Computed values

crystal; symmetry; functional; energy relative to the R-3m order with 25% unlike pairs [meV/atom]
ScAlN2; R-3m; r²SCAN; -4.693